Computed values

Compound	System	Method	Remark	Result
acidic Si–C hydrolysis (cluster: Si(OH)3-CH3, model for: low-k SiCOH, etchant: aq. H3O⁺)	6 further explicit waters, etchant at 1 mol/L, dissociative path	ωB97M-V/C-PCM//B3LYP-D4	this method missed its lab check; no saddle was found, so a constrained structure stands in for it; probably too high, as the hydronium must stay beside the bond	Gibbs energy of the third transition state relative to the separated reactants (Si-O forms and 3 H transfers, 25 °C) 148.5 kJ/mol
rupture of the Si–N linkage upon OH⁻ attack on SiF3–NHSiH3 (a molecular model of silicon nitride) in aqueous media	4 further explicit waters, etchant at 1 mol/L, associative path	LC-ωPBE-D3(BJ)/SMD//B3LYP-D4	this method missed its lab check; in ωB97M-V/SMD it lies below a neighboring minimum, so is no barrier from that side	Gibbs energy of the third transition state relative to the separated reactants (H transfer, 25 °C) -26.8 kJ/mol; Gibbs energy of the fourth transition state relative to the separated reactants (Si-N breaks, 25 °C) -37.7 kJ/mol
the aqueous cleavage of the Hf-O bond of Hf(OH)3-OHf(OH)3 (a cluster model of HfO2) by HO2⁻ (keeping its O-O bond)	3 further explicit waters, etchant at 1 mol/L, a path on which the metal first binds the new group	PBE0-D3(BJ)/SMD//B3LYP-D4	this method missed its lab check; in ωB97M-V/SMD it lies below a neighboring minimum, so is no barrier from that side; includes the metal's uptake of water; the metal may hold too few waters; forms with a further bridge, which can be much lower, were left out	Gibbs energy of the third transition state relative to the separated reactants (H transfer, 25 °C) -124.2 kJ/mol
aqueous oxidation of the Ge-Ge bond of Ge(OH)2-Ge on an edge of a ten-atom cage cut from germanium and capped with H, as on a (100) face (a cluster model of germanium) by peracetic acid	3 further explicit waters, etchant at 1 mol/L, multistep oxidation	ωB97M-V/C-PCM//B3LYP-D4	this method missed its lab check; probably too high, as this functional overestimates saddles with a long O-O bond	Gibbs energy of the third transition state relative to the separated reactants (2 Ge-O bonds form, Ge-Ge breaks and O-O breaks, 25 °C) 114.0 kJ/mol
aqueous cleavage of the Si-N bond of Si(OSi(OH)3)(OH)2-NHSiH3 (a cluster model of nitride with silica on it) by water (helped by NH3)	3 further explicit waters, etchant at 1 mol/L, associative path	ωB97M-V/SMD//B3LYP-D4	this method missed its lab check; in ωB97M-V/SMD it lies below a neighboring minimum, so is no barrier from that side	Gibbs energy of the third transition state relative to the separated reactants (Si-N breaks, 25 °C) 18.9 kJ/mol
the aqueous oxidation of the Al-N bond of Al(OH)2(H2O)-NH2 (a cluster model of AlN) by Br2	3 further explicit waters, etchant at 1 mol/L, multistep oxidation	r2SCAN-D4/SMD//B3LYP-D4	this method missed its lab check; a structure keeps a stray imaginary mode; includes the metal's uptake of water; the metal may hold too few waters	Gibbs energy of the third transition state relative to the separated reactants (Al-N breaks, 25 °C) 28.9 kJ/mol